DFT results

LiPdVF6 (space group No. 163) was studied in PBE+U, where its E_form equals -2.6 eV per atom.